At the r2SCAN+rVV10 level, RbSrAu2Sb2 (rubidium strontium gold antimonide) (P-3m1, no. 164) shows a magnetization M of 0.0 Bohr magnetons per atom.